zincblende GaAs, Ga_As-Li_i pair, defect charge 0, Cs symmetry, near-C3v geometry by RPBE at r²SCAN's lattice -> bond length Li-Ga (the shortest at the defect, 64-site cell, one k-point) 2.489 Å